Calculated properties

Formula; Symmetry; Case; Method; Remark; Electron affinity [eV]
Be2C; Fm-3m; (110) surface, ending in half a plane of Be2C over Be2C, from the bulk band edges; r²SCAN; -; 2.88
high-temperature Ba3Y(BO3)3; -; (31-42) facet, Ba (out of Ba3B3O4) termination above O, a half layer of O, a half layer of O, Ba2B3O4 (out of Ba3B3O4) and O, from the bulk band edges; HSE06; -; -0.74
La3AuSiS7; P63, no. 173; (11-20) facet, La termination above S, La and 2 S, from the bulk band edges; r²SCAN; -; 2.19
Sr2GaNbO6; I4/m, no. 87; (101) facet, a half layer of Ga termination above O, from the bulk band edges; HSE06; -; 0.84
B-type AlP3O9; P21/c, no. 14; (010) facet, O termination above PO3, from the bulk band edges; r²SCAN; -; 2.93
Cu3In3SiSe8; P-4, no. 81; (102) facet, Se termination above Cu and In2Se3, from the bulk band edges; HSE06; -; 4.68
TaMoO4; Cmmm, no. 65; (010) facet, O termination above TaMoO2, from the bulk band edges; r²SCAN+U; -; 4.23
double perovskite NaPr2IrO6; -; (001) facet, PrO termination above PrO, from the bulk band edges; r²SCAN; 4f levels left out; 2.86
tavorite Fe(SO4)F; C2/c, no. 15; (001) facet, a half layer of Fe termination above O, from the bulk band edges; HSE06; -; 6.65
Ba2La2Se5; Cmce, no. 64; (100) facet, Ba termination above 2 Se, from the bulk band edges; r²SCAN+rVV10; -; 1.21
CuAlTeS; I212121, no. 24; (101) facet, Cu termination above S, from the bulk band edges; r²SCAN; -; 3.99
SrC2-II; C2/c; (111) surface, ending in C over Sr, from the bulk band edges; r²SCAN; -; 2.95
BaMgF4; Cmcm, no. 63; (110) facet, F termination above Ba, from the bulk band edges; r²SCAN; -; -0.75
BaRh2Si9; C2/c, no. 15; (010) facet, a half layer of Si termination above Ba, from the bulk band edges; HSE06; -; 4.27
WOF3; P212121, no. 19; (001) facet, a half layer of F termination above W, from the bulk band edges; HSE06; -; 6.21
BaCu2O2; I41/amd; (101) surface, ending in half a plane of Cu over BaO, from the bulk band edges; r²SCAN; -; 1.07
ZnSnF6; R-3, no. 148; (01-12) facet, a half layer of F termination above 2 F and ZnSn, from the bulk band edges; HSE06; -; 5.58
perovskite CaPbO3; -; (010) facet, CaO termination above O, from the bulk band edges; r²SCAN; -; 4.11
BaAl4O7; C2/c, no. 15; (110) facet, AlO termination above O, from the bulk band edges; HSE06; -; 0.94
YOF; P21/c, no. 14; (11-1) facet, F termination above O, from the bulk band edges; r²SCAN; -; 0.95
Ba2Ti7O16; R-3, no. 148; (11-23) facet, 2 O termination above 3 O, from the bulk band edges; HSE06; -; 2.87
MgH2Se2O8; P21/c, no. 14; (010) facet, a half layer of O termination above Se, O, a half layer of O, O, H, Mg, H, O, 2 O, O, Se, Se, O, 2 O and O, from the bulk band edges; HSE06; -; 5.36
Na3LiP2O7; C2221, no. 20; (110) facet, Na termination above O (out of LiO), Li (out of LiO), O and NaPO, from the bulk band edges; HSE06; -; -0.16
DyNiBi; F-43m, no. 216; (100) facet, Ni termination above DyBi, from the bulk band edges; r²SCAN; 4f levels left out; 3.43
CuAlSeS; Cc, no. 9; (010) facet, Cu termination above AlSeS, from the bulk band edges; r²SCAN; -; 3.61
La3AgSnS7; P63, no. 173; (10-10) facet, a half layer of Ag termination above 2 S, from the bulk band edges; r²SCAN; -; 2.81
La11Y5O24; C2, no. 5; (001) facet, LaO2 termination above La2O, from the bulk band edges; r²SCAN; -; 0.56
Cu2ZnO4; Fd-3m, no. 227; (111) facet, a half layer of Cu termination above O, from the bulk band edges; r²SCAN; -; 5.99
Rb2WS4; Pnma, no. 62; (100) facet, RbS2 termination above S, a half layer of W and Rb, from the bulk band edges; HSE06; -; 3.46
MgSnAsP; Cc, no. 9; (010) facet, Mg termination above SnAsP, from the bulk band edges; r²SCAN+rVV10; -; 4.08
Sr2TaMoO6; I4/m, no. 87; (001) facet, Sr2O2 termination above TaMoO4, from the bulk band edges; HSE06; -; 0.28
Ba3SiO; Imma, no. 74; (011) facet, a half layer of Ba termination above O, from the bulk band edges; r²SCAN+rVV10; -; 1.93